Simulation summary

gas-phase ion-pair formation e⁻ + Al(NMe2)3 → Al(NMe2)2⁻ + NMe2⁺ (rearranged) + e⁻ by r2SCAN-D4//ωB97X-D3(BJ) (remark: not checked against measurements) → thermodynamic threshold (T = 0 K) 8.58 eV
Mo(110)-(2×1) with 0.5 ML of O in threefold hollow sites, C atom (bonded to 2 H, O and C; C-O 1.47 Å, C-C 1.51 Å; one of 2 alike) of intact adsorbed Si(OEt)4, coverage 0.89 per nm² by PBEsol ΔSCF on r2SCAN+rVV10 geometries (remark: its lab check passed, but had no case like this; at best metastable, as a reacted form is lower) → C 1s core-level binding energy relative to E$_F$ (calibrated against one experimental peak) 286.33 eV
amorphous In-Ga-Zn oxide (In:Ga:Zn = 5:1:6), Zn atom (bonded to 3 O and 1 H; to 4 O without the defect; 1.73 Å from the defect) at an O vacancy holding one H (charge -1; as H on metal; the missing O was bonded to 4 Zn; nearest metals Zn at 1.8 Å, Zn at 1.9 Å, Zn at 2.1 Å, Zn at 2.1 Å and Ga at 3.5 Å) by HSE06 on r2SCAN geometries (remark: such values missed their lab check; a learned potential made the glass; it may ionize in a larger cell; metals trap two of the electrons, and in HSE06 such forms are almost never as stable as charge +1) → ⁶⁷Zn C_Q -18.9 MHz
zinc-blende CdTe (space group F$\bar{4}$3m, cubic), Cl incorporated on the Te sublattice complexed with H in an interstitial position, charge 0 by r2SCAN → Bader partial charge q on one cadmium atom lying 2.2 Å from the defect center 0.71 e, Bader partial charge q on one cadmium atom lying 2.4 Å from the defect center 0.68 e, Cd Bader charge averaged over 2 atoms located 3.4 Å from the center of the defect 0.70 e, Te Bader charge averaged over 2 atoms located 4.3 Å from the center of the defect -0.60 e, Te Bader charge averaged over 3 atoms located 4.4 Å from the center of the defect -0.60 e, Te Bader charge averaged over 2 atoms located 4.6 Å from the center of the defect -0.60 e
amorphous In-Zn-O with In:Zn = 1:2, O atom (bonded to 3 In and 1 Zn at 1.95 to 2.59 Å), defect-free, quenched sample 4 by r2SCAN with semicore states (remark: such values missed their lab check; a learned potential made the glass) → NQCC C_Q for ¹⁷O 3.99 MHz
perovskite CaTiO3 with 2 Bi for Ca and 2 Sc for Ti in 8 formula units, one quasi-random cell, stress-free, space group P1, pseudocubic axes a ≤ b ≤ c by r2SCAN+rVV10 (remark: not checked against measurements; the perovskite cell's tilts and polarity may come from its cation order; includes local shifts around the defects) → polar displacement parallel to a averaged over titanium sites 0.000 Å, average b-axis polar displacement of titanium atoms 0.060 Å, mean polar off-centring of titanium along the c axis 0.009 Å
quartz (SiO$_2$) (space group P3$_2$21, trigonal), Ga incorporated on the Si sublattice complexed with Li in an interstitial position, charge -1, spin 1/2, about C1 symmetry, nucleus: O with 2 Si at 1.60 to 1.61 Å, 3.35 Å from the atom with the most spin by HSE06 (remark: this charge is never the stable one) → principal component of A(¹⁷O) with the smallest absolute value -30.1 MHz, ¹⁷O principal hyperfine coupling constant (middle by magnitude) -30.2 MHz, principal component of A(¹⁷O) with the largest absolute value -36.0 MHz, core-polarization contribution to the ¹⁷O isotropic hyperfine coupling constant 0.80 MHz
Mn solute at the CSL-matched Ir(111)‖Ti(0001) interface, one solute atom per 1.02 nm², matched at 16:13 surface cells, rotated by 13.9°, Ti strained by 2.7% and 2.7% by PBEsol (remark: the same calculation in r2SCAN missed its lab check; an idealized interface, with no sites tried inside the Ti; the interface's composition is only metastable; a lower structure may exist; the conductor would break within itself first) → Rice-Wang strengthening energy per solute atom (positive = strengthening, negative = embrittling), solute remaining on the Ti surface 1.53 eV
rearranged bare (0001) surface of β-Si$_3$N$_4$ after bromine replaces 1.3 nitrogen atoms per square nanometer in a ratio of 3 Br to one N, 1.50 nm² cell by RPBE//r2SCAN+rVV10 (remark: a rebuilt layer, which a real surface needn't reach) → vacuum potential energy step change from the unmodified surface, relative to the deep-slab potential 0.22 eV
amorphous In-Ga-Zn-O (In:Ga:Zn = 2:1:3), Zn atom (bonded to 4 O; 3.58 Å from the defect) at an O vacancy holding one H (charge +1; as H on metal; the missing O was bonded to 2 In and 2 Zn; nearest metals Zn at 1.8 Å, In at 2.0 Å, In at 2.5 Å, Zn at 2.7 Å and In at 3.5 Å) by r2SCAN (remark: such values missed their lab check; a learned potential made the glass) → ⁶⁷Zn C_Q 20.9 MHz, EFG tensor asymmetry 0.54
rutile TiO$_2$, Ru incorporated on the Ti sublattice, charge +3, spin 1/2, about Cs symmetry, nucleus: O with 3 Ti at 1.88 to 1.99 Å, 5.45 Å from the atom with the most spin, mean of 4 alike by HSE06 → principal component of A(¹⁷O) with the smallest absolute value -1.35 MHz, ¹⁷O principal hyperfine coupling constant (middle by magnitude) -1.42 MHz, principal component of A(¹⁷O) with the largest absolute value -1.93 MHz, core-polarization contribution to the ¹⁷O isotropic hyperfine coupling constant 0.03 MHz
4H-SiC, S incorporated on the C sublattice complexed with N in an interstitial position, on the hexagonal site of C, net spin 1 μB at charge 0 and 0 μB at charge -1, in a metastable form at charge 0 by HISS (remark: one charge is never the lowest (negative U); such values missed their lab check) → Franck–Condon shift d$_{FC}$ in charge state 0, from the geometry of charge state -1 0.65 eV, Huang–Rhys S of the final charge state 0 after a vertical transition at the geometry of charge state -1 10, ħΩ (charge 0, 0/-1 configuration coordinate) 59 meV, Franck–Condon shift d$_{FC}$ in charge state -1, from the geometry of charge state 0 0.79 eV, Huang–Rhys S of the final charge state -1 after a vertical transition at the geometry of charge state 0 12, ħΩ (charge -1, 0/-1 configuration coordinate) 65 meV
a Si vacancy near the interface of SiO2 on Si0.75Ge0.25(001) strained to Si, 5.0 Å into the Si0.75Ge0.25 from interface 1, at a site bonded to 1 Ge + 3 Si by HISS (remark: one site in one model; shallow levels aren't counted) → stable charge state q at E$_F$ = E$_V$ (Si$_{0.75}$Ge$_{0.25}$) 1 e, equilibrium charge state with E$_F$ at the conduction band edge of Si$_{0.75}$Ge$_{0.25}$ -2 e
Sn-doped AlSb (F-43m, 5.4×10²⁰ cm⁻³, 3.12% of Al sites substituted), periodic array of neutral dopants, at the undoped r2SCAN+rVV10 lattice, no spin-orbit coupling by HSE06 on r2SCAN geometries (remark: not checked against measurements) → spin magnetic moment per dopant atom 0.99 μB, local magnetization on Sn 0.13 μB, magnetic moment on the neighbours of Sn 0.32 μB
β-ZrF4(-111), ligand transfer F* + AlH(CH3)2 → H* + AlF(CH3)2, which hands H to a top Zr atom (originally bonded to 6 F), 1.80 nm² cell by RPBE//r2SCAN+rVV10 (remark: r2SCAN+rVV10 missed its lab check on barriers; a higher saddle may lie on the way; a lower path may exist) → energy barrier from the adsorbed state 0.36 eV, relative energy of the transition state, with the separated reactants as zero -0.02 eV, reverse activation barrier relative to the adsorbed products 0.11 eV, overall activation energy with desorption included, taken as the largest climb from any state to a later one 0.95 eV
amorphous phase of InGaZnO$_4$ (3 K/ps quench), O atom (bonded to 1 Ga and 3 Zn at 1.87 to 2.05 Å), defect-free, quenched sample 6 by LAK on r2SCAN geometries (remark: such values missed their lab check; a learned potential made the glass) → NQCC C_Q for ¹⁷O -2.76 MHz
a Si vacancy with added H near the interface of Si4O5N2 on Si(001), 1.0 Å into the Si from interface 1 by TASK (remark: one site in one model; the passivant doesn't stay bonded at the defect; the defect moves or rebonds away from this site; the same calculation in HSE06 missed its lab check) → E$_t$ − E$_v$ (+1/0), Si 0.53 eV
germanium (100)-(2×1) surface whose dimers each carry one OH and one H, with OH always on the same side of the row, etch step (*Ge)2(*GeH)Ge(OH) + HF(g) → (*Ge)2(*GeH)GeF + H2O(g) (HF replacing OH), at the Ge that starts bonded to O at 1.80, Ge at 2.44, Ge at 2.45 and Ge at 2.52 Å, whose 1.80 Å bond breaks, 1.28 nm² cell by transition-state theory on HSE06-D3(BJ)//r2SCAN+rVV10 (remark: r2SCAN+rVV10 missed its lab check on barriers) → log10 reaction rate (s⁻¹ per free site, from gas, 1 Torr, 250 °C) 2.2, log10 reaction rate (s⁻¹ per free site, from gas, 1 Torr, 600 °C) 2.1, log10 of the elementary-step rate constant in s⁻¹ from the adsorbed state at T = 25 °C 1.0, log10 of the elementary-step rate constant in s⁻¹ from the adsorbed state at T = 250 °C 5.7, log10 of the elementary-step rate constant in s⁻¹ from the adsorbed state at T = 600 °C 8.2
monoclinic HfO$_2$, Mg incorporated on the Hf sublattice complexed with Zr incorporated on the Hf sublattice, charge -1, spin 1/2, about C1 symmetry by PBEsol on HSE06 geometries (remark: this charge is never the stable one) → summed spin population Σρ(Hf) -0.03 electrons, summed spin population Σρ(Mg) 0.00 electrons, summed spin population Σρ(O) 1.04 electrons, summed spin population Σρ(Zr) 0.00 electrons
Si_3≡C• defect near the interface of SiO$_2$ on the polar faces of 4H-SiC, 0.8 Å into the 4H-SiC from interface 2, the C face, (000-1), of 4H-SiC against SiO2, total charge 0, reaction: C-H → bare C + H on a nearby anion by RPBE (remark: one path at one site in one model; the same calculation in HSE06 missed its lab check) → forward reaction barrier 2.51 eV
ordered Hf$_{0.5}$Zr$_{0.5}$O$_2$ (space group Pc, monoclinic), Y incorporated on the Hf sublattice complexed with Y incorporated on the Zr sublattice, polar orthorhombic phase, Hf and Zr in alternate (001) planes, charge -1, spin 1/2, about C1 symmetry, nucleus: Hf with 7 O at 2.05 to 2.21 Å, 2.16 Å from the atom with the most spin by HSE06 (remark: this charge is never the stable one; the isotropic part lacks core polarization) → ¹⁷⁷Hf A-tensor eigenvalue of smallest magnitude -19.4 MHz, ¹⁷⁷Hf principal hyperfine coupling constant (middle by magnitude) -20.8 MHz, principal component of A(¹⁷⁷Hf) with the largest absolute value -22.0 MHz
amorphous In-Ga-Zn-O (In:Ga:Zn = 3:1:1), In atom (bonded to 5 O and 1 H; to 6 O without the defect; 2.32 Å from the defect) at an O vacancy holding one H (charge +1; as H on metal; the missing O was bonded to 2 In, 1 Ga and 1 Zn; nearest metals Ga at 1.8 Å, Zn at 2.3 Å, In at 2.6 Å, In at 2.9 Å and In at 3.1 Å) by LAK on r2SCAN geometries (remark: such values missed their lab check, which had only other elements; a learned potential made the glass) → C_Q(¹¹⁵In) -260 MHz
amorphous In-Ga-O with In:Ga = 2:1, O atom (neighbours Ga at 1.82 Å (which has 4 O), Ga at 1.93 Å (5 O), In at 2.09 Å (6 O); 2.7 Å from the defect) at an O vacancy holding one H (charge -1; as H on metal; the missing O was bonded to 1 In and 2 Ga; nearest metals Ga at 1.7 Å, Ga at 1.9 Å, In at 1.9 Å, In at 3.2 Å and In at 3.3 Å) by HSE06 on r2SCAN geometries (remark: such values missed their lab check; a learned potential made the glass; it may ionize in a larger cell; metals trap two of the electrons, and in HSE06 such forms are almost never as stable as charge +1) → NQCC C_Q for ¹⁷O 5.57 MHz, EFG tensor asymmetry 0.17
amorphous In-Zn-O with In:Zn = 1:5, In atom (bonded to 4 O; 3.79 Å from the defect) at interstitial H (charge -1; as a hydroxyl; nearest metals Zn at 2.5 Å, Zn at 2.5 Å, Zn at 2.6 Å, Zn at 2.7 Å and In at 2.9 Å) by r2SCAN (remark: not checked against measurements; a learned potential made the glass; it may ionize in a larger cell; metals trap two of the electrons, and in HSE06 such forms are almost never as stable as charge +1; includes a lasting rearrangement of the glass; without the cell's charged background, about 0.2 eV higher per unit of positive charge; with the core hole its sign may differ) → In 1s binding energy shift in the initial-state approximation, relative to the In mean in the pristine film 0.52 eV, ΔE$_B$(In 1s, initial state) with respect to the same site in the defect-free cell 0.02 eV